Simulation summary

When Ca randomly substituted for Al in cubic Al2Ca (Fd-3m, No. 227) (9% of Al sites, equivalent to 5.9 per 100 total lattice sites) is calculated with LDA on PBEsol geometries, the Fermi-level DOS per atom is 0.51 states/(eV atom).
When aqueous Si-O scission with OH⁻ as the etching species (Si(OSiH3)(OH)2-OSiH3 cluster for SiO2) (3 extra explicit H2O, [etchant] = 1 M, associative pathway) is calculated with r2SCAN-D4/SMD//B3LYP-D4 (remark: this method missed its lab check), the Gibbs free energy of association of the separated reactants into the reactant complex at 25 °C is -21.2 kJ mol⁻¹, the ΔG‡(TS1) vs. separated reactants (Si–O formation + H transfer, 25 °C) is 33.3 kJ mol⁻¹, the Gibbs free energy of the intermediate (adduct) relative to the separated reactants at 25 °C is -0.2 kJ mol⁻¹, the G_rel(TS2) at 25 °C (Si–O bond rupture, isolated reactants = 0) is 23.4 kJ mol⁻¹ and the free energy of the product complex with respect to the isolated reactants at 25 °C is -26.5 kJ mol⁻¹.
We ran optB88-vdW//rev-vdW-DF2 on H2_ad on the NiAl(110) facet terminated by both Al and Ni and already bearing O adatoms at an areal density of 8.5 nm⁻² (0.94 nm² surface supercell) (remark: the same calculation in rev-vdW-DF2 missed its lab check on clean surfaces) and found that its adsorption energy, with more negative values meaning stronger binding is -0.10 eV and its ΔΔE_ads vs. clean surface (positive = weaker binding) is -0.04 eV.
When Y on Ge's site in rutile GeO2 (P42/mnm) (charge -1, no free-carrier scattering, 1e20 defects/cm³, averaged over directions) is calculated with r2SCAN + T-matrix and Boltzmann transport (remark: this method missed its lab check on dopants that give free carriers; rough, as an atom is too loosely held to be harmonic), the κL (300 K, defect mass perturbation only) is 52.9 W/mK.
When the gas-phase dissociation SnCl2(NMe3)⁻ (in loosely held pieces) → SnCl(NMe3)⁻ (as loosely held pieces) + Cl is calculated with ωB97M-V//ωB97X-D3(BJ) (remark: not checked against measurements), the E_diss at 0 K is 4.24 eV.
We ran harmonic transition-state theory on rev-vdW-DF2 on the dissociation of Ta(NH)Cl2* into TaNCl2* and H* on N-terminated ε-TaN(10-11) (remark: this method missed its lab check on barriers; the barrier may be far too high, as the path may not begin at the reactant's lowest pose) and found that its log10 k_fwd (s⁻¹) at 200 °C is 3.6, its log10 k_fwd (s⁻¹) at 300 °C is 5.3, its log10 k_fwd (s⁻¹) at 400 °C is 6.4 and its 300 °C reverse rate constant per site at unit coverages, log10(k/s⁻¹) is -1.5.
We ran LAK on r2SCAN geometries on an O atom (bonded to 4 Zn; 2.42 Å from the defect) at interstitial H (charge -1; as H on metal; nearest metals In at 1.8 Å, Zn at 1.9 Å, In at 2.5 Å, In at 2.8 Å and Zn at 2.8 Å) in a-In-Zn-O (cation ratio In:Zn = 1:1) (remark: such values missed their lab check; a learned potential made the glass; usually not the lowest form at this charge) and found that its electric quadrupole coupling constant C_Q of the O-17 nucleus is 2.48 MHz.
When the oxidative attack of H2O2 on the Ga–As bond of the Ga(OH)2(H2O)–AsH2 cluster model of GaAs in water (explicit solvation by 2 extra H2O, etchant conc. 1 M, nonconcerted oxidation, alternate mechanism to the lowest found) is calculated with r2SCAN-D4/SMD//B3LYP-D4 (remark: this method missed its lab check; the metal has fewer neighbors than in many solids, so may react far more easily than its film; the metal may hold too few waters; ωB97M-V's barriers on metals are below measured ones), the ΔG‡(25 °C, largest rise from reactants or any earlier minimum) is 63.0 kJ mol⁻¹.